| crystal | method | formation energy per atom [eV per atom] |
|---|---|---|
| NaCl-type BiLu | DFT (r2SCAN) | -0.91 |